Simulation summary

monoclinic Pd2PtGa2 [C2, no. 5] | r2SCAN | N(E) within ~0.2 eV of E_F: 0.189 states/eV per atom
orthorhombic Fe2CoNi4 [Imm2, no. 44], in the Fe2PtNi4 lattice | r2SCAN | N(E) within ~0.2 eV of E_F: 0.903 states/eV per atom | electron spin polarization in an energy window around E_F: -66.55 % | largest single-site spin moment (m_max): 3.131 μB
monoclinic Ti3Ni2Si3Ge [Cm, no. 8], in the Hf3Ni2Si3Ge lattice | r2SCAN | N(E) within ~0.2 eV of E_F: 0.557 states/eV per atom
hexagonal Hf4InC2Sb [P-6m2, no. 187], at 2.5 GPa | TPSS (remark: doubtful: the average over energy may be far from the value at the Fermi level itself, and can even change the other way) | N(E) within ~0.2 eV of E_F: 0.330 states/eV per atom